DFT results

MgSn5O6 in P4mm, biaxial ε_∥ = -1.5%, (001) plane by r²SCAN+D3(BJ) -> ε_zz (z normal to the (001) plane) 1.394 %
La3NbO7 in Cmcm, uniaxial [100] strain of -2.4% by TPSS -> theoretical smallest direct gap 3.231 eV
ordered Hf0.5Ti0.5O2 in P-421m by AM05 -> V/N 11.4 Å³/atom
ordered Ge0.125Si0.875 in P-43m, biaxial ε_∥ = -1.2%, (001) plane by HSE06 -> theoretical smallest direct gap 1.037 eV